DFT results

When Zr<sub>2</sub>CaPbO<sub>6</sub> [I-42m, No. 121] is calculated with DFT (PBEsol), the m<sub>h</sub>* (harmonic average over directions) is 1.227 m_e.

When GaInBi<sub>2</sub>O<sub>6</sub> [P-6m2, No. 187] (at 1.5 GPa) is calculated with DFT (PBEsol), the m<sub>h</sub>* (harmonic average over directions) is 1.308 m_e.

We ran DFT (PBEsol) on 15R-ZnS [R3m] (+6.75% shear strain between [11-20] and [1-100]) and found that its m<sub>h</sub>* (harmonic average over directions) is 0.417 m_e, its E<sub>strained</sub> − E<sub>unstrained</sub> is 9.241 meV/atom and its tangential stress is 2.276 GPa. Experimentally, unstrained ZnS (phase not stated) has a hole mass of 0.58 m_e (300 K, zincblende and wurtzite not distinguished).

We ran DFT (PBE) on SnSi5C6 [Cm] (-2% biaxial strain in the (001) plane) and found that its m<sub>h</sub>* (harmonic average over directions) is 0.499 m_e, its E<sub>strained</sub> − E<sub>unstrained</sub> is 15.03 meV/atom and its average in-plane normal stress (+ tensile, − compressive) is -11.06 GPa.

We ran DFT (PBEsol) on cubic perovskite calcium titanium trioxide and found that its m<sub>h</sub>* (harmonic average over directions) is 1.134 m_e.

When trigonal elemental selenium [P3<sub>1</sub>21, No. 152] (+3% biaxial strain in the (0001) plane) is calculated with rVV10, the m<sub>h</sub>* (harmonic average over directions) is 0.345 m_e, the E<sub>strained</sub> − E<sub>unstrained</sub> is 4.202 meV/atom and the average in-plane normal stress (+ tensile, − compressive) is 0.786 GPa. As measured, unstrained Se (trigonal, P3121) has a hole mass of 1.4 m_e (density-of-states).

We ran r2SCAN meta-GGA on AlGa<sub>2</sub>InO<sub>6</sub> [R3, No. 146] and found that its m<sub>h</sub>* (harmonic average over directions) is 1.706 m_e.

When hafnium titanate (HfTiO<sub>4</sub>) [P2<sub>1</sub>/m, No. 11] (-2.4% biaxial strain in the (010) plane) is calculated with DFT (PBE) (remark: doubtful), the m<sub>h</sub>* (harmonic average over directions) is 1.835 m_e.

We ran DFT (PBE) on AlGa<sub>3</sub>PAs<sub>3</sub> [Amm2, No. 38] and found that its m<sub>h</sub>* (harmonic average over directions) is 0.125 m_e.

When In2GaAl3P2N4 [P1] (+3.6% biaxial strain in the (001) plane, other dimensions held) is calculated with DFT (PBE) (remark: doubtful), the m<sub>h</sub>* (harmonic average over directions) is 0.313 m_e.

When Sr2ZrTiO6 [Pmm2] is calculated with LAK (remark: doubtful), the m<sub>h</sub>* (harmonic average over directions) is 1.455 m_e.

When Cs<sub>2</sub>Ge<sub>2</sub>Cl<sub>3</sub>I<sub>3</sub> [P-4m2, No. 115] is calculated with DFT (PBE), the m<sub>h</sub>* (harmonic average over directions) is 0.092 m_e.

When Zn<sub>4</sub>CdS<sub>5</sub> [I-4m2, No. 119] (+1% biaxial strain in the (110) plane) is calculated with DFT (PBE), the m<sub>h</sub>* (harmonic average over directions) is 0.356 m_e, the E<sub>strained</sub> − E<sub>unstrained</sub> is 0.912 meV/atom and the average in-plane normal stress (+ tensile, − compressive) is 0.767 GPa.

When TiZr<sub>2</sub>HfO<sub>8</sub> [Pm, No. 6] is calculated with GLLB-SC (remark: doubtful), the m<sub>h</sub>* (harmonic average over directions) is 1.927 m_e.

When AlGaP<sub>2</sub> [R3m, No. 160] (+1% biaxial strain in the (11-20) plane) is calculated with DFT (PBE), the m<sub>h</sub>* (harmonic average over directions) is 0.289 m_e, the E<sub>strained</sub> − E<sub>unstrained</sub> is 2.125 meV/atom and the average in-plane normal stress (+ tensile, − compressive) is 1.697 GPa.

We ran DFT-LDA on Zr<sub>3</sub>HfO<sub>8</sub> [P-42m, No. 111] (remark: doubtful) and found that its m<sub>h</sub>* (harmonic average over directions) is 1.163 m_e.

When Al4P3As [Amm2] is calculated with DFT (PBE), the m<sub>h</sub>* (harmonic average over directions) is 0.306 m_e, the Voigt–Reuss–Hill shear modulus is 45.26 GPa, the E<sub>VRH</sub> is 113.9 GPa, the VRH Poisson's ratio is 0.259 and the estimated Vickers hardness (empirical correlation) is 6.834 GPa.

When Al<sub>2</sub>GaN<sub>3</sub> [P3m1, No. 156] (+1.5% biaxial strain in the (10-10) plane) is calculated with DFT (PBEsol) (remark: doubtful), the m<sub>h</sub>* (harmonic average over directions) is 0.551 m_e.

We ran DFT-LDA on MoWS<sub>2</sub>Se<sub>2</sub> [P-6m2, No. 187] (+0.75% uniaxial strain along [1-100]) and found that its m<sub>h</sub>* (harmonic average over directions) is 0.692 m_e.

When AlGaO<sub>3</sub> [Cm, No. 8] is calculated with DFT-LDA, the m<sub>h</sub>* (harmonic average over directions) is 3.639 m_e.

We ran PBE+D3(BJ) on TiSnI<sub>8</sub> [P2, No. 3] and found that its m<sub>h</sub>* (harmonic average over directions) is 0.662 m_e.

We ran DFT (PBE) on Al<sub>3</sub>AgLi<sub>2</sub>O<sub>6</sub> [C2/m, No. 12] (remark: doubtful) and found that its m<sub>h</sub>* (harmonic average over directions) is 3.797 m_e.

When YScInN3 [Imm2] is calculated with r2SCAN+rVV10 (remark: doubtful), the m<sub>h</sub>* (harmonic average over directions) is 0.625 m_e.

We ran DFT (PBEsol) on Mo2SSe3 [P-6m2] (-1.5% biaxial strain in the (0001) plane) and found that its m<sub>h</sub>* (harmonic average over directions) is 1.276 m_e.

We ran DFT (PBEsol) on Al<sub>2</sub>ScBiO<sub>6</sub> [I-42m, No. 121] and found that its m<sub>h</sub>* (harmonic average over directions) is 0.979 m_e.

We ran r2SCAN+rVV10 on PbSnSSe [Pmc2<sub>1</sub>, No. 26] and found that its m<sub>h</sub>* (harmonic average over directions) is 0.467 m_e.

When Y<sub>4</sub>S<sub>3</sub>Te<sub>3</sub> [R3m, No. 160] is calculated with PBE+D3(BJ) (remark: doubtful: the gap is so narrow that the bands may be inverted), the m<sub>h</sub>* (harmonic average over directions) is 0.386 m_e.

We ran r2SCAN meta-GGA on CdZnMg<sub>4</sub>O<sub>6</sub> [Pm, No. 6] (-0.5% biaxial strain in the (001) plane) (remark: doubtful) and found that its m<sub>h</sub>* (harmonic average over directions) is 1.578 m_e.

When titanium(IV) oxide(B) (+1.2% uniaxial strain along [010]) is calculated with DFT (PBEsol), the m<sub>h</sub>* (harmonic average over directions) is 3.520 m_e. Measurements on unstrained TiO2 (anatase, I41/amd) find a hole mass of 0.8 m_e.

We ran PW91 on a two-dimensional structure of W<sub>2</sub>S<sub>3</sub>Se and found that its m<sub>h</sub>* (harmonic average over directions) is 0.432 m_e.

We ran r2SCAN meta-GGA on K2SnGeBr6 [Pm] (remark: doubtful) and found that its m<sub>h</sub>* (harmonic average over directions) is 0.924 m_e.

We ran GLLB-SC on wurtzite AlN [P63mc] (+1.2% shear strain between [0001] and [11-20]) and found that its m<sub>h</sub>* (harmonic average over directions) is 0.762 m_e.